| Compound | Symmetry | Functional | Result |
|---|---|---|---|
| La9CSb5O4 | P4/n | r2SCAN+rVV10 | number of electrons in occupied 5s states per Sb atom 1.5; occupied Sb 5s band center relative to the Fermi level -8.73 eV; number of electrons in occupied 5p states per Sb atom 3.9; occupied Sb 5p band center relative to the Fermi level -1.85 eV; number of electrons in occupied 2p states per O atom 4.7; occupied O 2p band center relative to the Fermi level -4.63 eV |
| Na3In3GeI8 | R-3m | r2SCAN+rVV10 | number of electrons in occupied 5p states per I atom 5.4; occupied I 5p band center relative to the valence band maximum -2.35 eV |
| CsLaTa2O7 | P4/mmm | r²SCAN | number of electrons in occupied 5p states per Cs atom 6.0; occupied Cs 5p band center relative to the valence band maximum -6.17 eV; number of electrons in occupied 5d states per La atom 1.1; occupied La 5d band center relative to the valence band maximum -2.74 eV; number of electrons in occupied 4f states per La atom 0.2; occupied La 4f band center relative to the valence band maximum -1.67 eV |
| Na2V3O5(PO4)2 | Pccn | r2SCAN+U | number of electrons in occupied 3d states per V atom 2.9; occupied V 3d band center relative to the valence band maximum -4.37 eV; number of electrons in occupied 3p states per P atom 1.0; occupied P 3p band center relative to the valence band maximum -6.64 eV; number of electrons in occupied 2p states per O atom 4.9; occupied O 2p band center relative to the valence band maximum -4.00 eV |
| LiTaTe3O12 | P1 | r²SCAN | number of electrons in occupied 5d states per Ta atom 2.3; occupied Ta 5d band center relative to the valence band maximum -3.69 eV; number of electrons in occupied 5s states per Te atom 0.7; occupied Te 5s band center relative to the valence band maximum -9.82 eV; number of electrons in occupied 5p states per Te atom 1.2; occupied Te 5p band center relative to the valence band maximum -5.76 eV |
| Zr2CoRu | Fm-3m | r²SCAN | number of electrons in occupied 4d states per Zr atom 3.0; occupied Zr 4d band center relative to the Fermi level -2.57 eV; number of electrons in occupied 3d states per Co atom 7.8; occupied Co 3d band center relative to the Fermi level -2.33 eV; number of electrons in occupied 4d states per Ru atom 7.4; occupied Ru 4d band center relative to the Fermi level -2.73 eV |
| La2SeCl2 | R-3m | r2SCAN+rVV10 | number of electrons in occupied 5d states per La atom 1.9; occupied La 5d band center relative to the Fermi level -3.47 eV; number of electrons in occupied 4f states per La atom 0.2; occupied La 4f band center relative to the Fermi level -2.65 eV; number of electrons in occupied 4p states per Se atom 4.3; occupied Se 4p band center relative to the Fermi level -4.65 eV |
| BaBiVO5 | P-1 | r²SCAN | number of electrons in occupied 5p states per Ba atom 5.9; occupied Ba 5p band center relative to the valence band maximum -10.30 eV; number of electrons in occupied 6s states per Bi atom 1.7; occupied Bi 6s band center relative to the valence band maximum -7.85 eV; number of electrons in occupied 6p states per Bi atom 1.4; occupied Bi 6p band center relative to the valence band maximum -3.12 eV |